CuPt-ordered GaP0.5As0.5, -2% [11-20] uniaxial strain | GFN1-xTB (tight binding) | E_strain: 2.750 meV atom⁻¹ | uniaxial stress σ (positive in tension): -1.948 GPa